Cs$_2$CrCl$_4$ (dicesium chromium tetrachloride) in I4/mmm, -1% (001) biaxial strain; DFT-PBEsol; magnetic moment per atom: 0.6 μB per atom
K$_2$AuP in Cmcm; PET-OMAD-S (machine-learned potential); formation energy: -0.5 eV atom⁻¹
In$_2$Ga$_2$SeTe$_3$ in Fmm2, +1.5% (100) biaxial strain; DFT-r2SCAN; mean atomic volume: 31 A^3/atom
CoAg in R-3m; DFT-PBE; mean atomic volume: 15 A^3/atom
In$_2$SbP in P4mm; PBE+D3(BJ); mean atomic volume: 25 A^3/atom
beta-cobalt metal; DFT (LDA); magnetic moment per atom: 1.6 μB per atom [experiment: saturation moment per atom 1.8 μB (fcc)]
HfVCd in I4mm; DFT-PBEsol; ρ: 10.53 g/cm^3; average nearest-neighbor distance: 2.857 Å; cell length a: 2.857 Å; length of lattice vector c: 13.20 Å; ⟨d⟩ from the Hf site to its 12 NNs: 2.963 Å
ZrSiO$_4$ (zirconium orthosilicate) in P-6m2; DFT-HSE06; calculated E$_g$^dir: 6.347 eV
SiGe in P3m1, +3.6% uniaxial strain along [11-20], other dimensions held; DFT-PBEsol (remark: doubtful: the gap is so narrow that the bands may be crossed or inverted); calculated band gap: 0.0 eV [experiment: Si0.5Ge0.5 (alloy, amorphous): optical gap 1.45 eV (film, hydrogenated a-Si,Ge:H, about 50 at.% Ge, glow discharge, Tauc plot)]
galena (lead sulphide) in Fm-3m, at a pressure of 2 GPa; DFT-PBEsol; calculated band gap: 0.0 eV [experiment: PbS (Fm-3m) at ambient pressure: band gap 0.41 eV (bulk)]
PtCd2Zn in P4/mmm, -1% uniaxial strain along [001]; DFT-PBE; near-Fermi-level density of states (DOS, window half-width ≈ 0.2 eV): 0.340 states/eV per atom; ⟨v$_F$⟩: 9.760 10⁵ m/s
ZnLiAl in P4mm, keeping the ZnGaAl lattice; DFT-r2SCAN; near-Fermi-level density of states (DOS, window half-width ≈ 0.2 eV): 0.343 states/eV per atom; ⟨v$_F$⟩: 9.619 10⁵ m/s